Ga2Ag2SeS3(101) (C2, no. 5)
functional: r2SCAN+rVV10
surface energy: 0.60 J m⁻²

icosahedral boron arsenide (B6As), (10-14) surface plane
functional: r²SCAN
remark: may be polar
surface energy: 2.75 J m⁻²

Zr3N (P6322), (11-20) surface
functional: r²SCAN
surface energy: 2.12 J m⁻²

Ti2ErNaO6(010) (Pmn2_1, no. 31)
functional: r²SCAN
surface energy: 1.05 J m⁻²

wurtzite-stannite Cu2ZnGeS4 (Pmn21), (120) surface
functional: r²SCAN
surface energy: 0.33 J m⁻²

SnHgCu2Te4(112) (I-42m, no. 121)
functional: r2SCAN+rVV10
surface energy: 0.45 J m⁻²

Ga5Zn3Ba4(30-31) (P-6m2, no. 187)
functional: r²SCAN
surface energy: 0.67 J m⁻²

MoHfN2(102) (Pnma, no. 62)
functional: r²SCAN
surface energy: 2.15 J m⁻²